r²SCAN predicts that NbNa₅O₅ [#15] has a mean Bader charge (Na) of 0.86 e, a mean Bader charge (Nb) of 2.71 e and a mean Bader charge (O) of -1.40 e. r²SCAN predicts that Cu₄Pd₈Ca [#139] has a mean Bader charge (Ca) of 1.44 e, a mean Bader charge (Pd) of -0.26 e and a mean Bader charge (Cu) of 0.16 e. r²SCAN predicts that Rb₃InI₆O₁₈ [#2] has a mean Bader charge (Rb) of 0.89 e, a mean Bader charge (In) of 2.09 e, a mean Bader charge (I) of 2.70 e and a mean Bader charge (O) of -1.16 e. r²SCAN gives SrPtAl4 [Cmcm] a mean Bader charge (Sr) of 1.25 e, a mean Bader charge (Pt) of -4.18 e and a mean Bader charge (Al) of 0.73 e. r²SCAN predicts that CuZr₂As [#38] has a mean Bader charge (Zr) of 1.37 e, a mean Bader charge (Cu) of -1.14 e and a mean Bader charge (As) of -1.59 e. r²SCAN gives Sc5Mg4Au [P4/mmm] a mean Bader charge (Sc) of 1.08 e, a mean Bader charge (Mg) of -0.76 e and a mean Bader charge (Au) of -2.36 e. r²SCAN gives Ta6Mo3Ir [P21/m] a mean Bader charge (Ta) of 0.57 e, a mean Bader charge (Mo) of -0.55 e and a mean Bader charge (Ir) of -1.78 e. r²SCAN gives AgPd₂W [#123] a mean Bader charge (W) of 0.79 e, a mean Bader charge (Pd) of -0.41 e and a mean Bader charge (Ag) of 0.03 e.